RuSi (Pnma) was studied in DFT-PBEsol, where its volume per atom equals 13.3 A^3/atom.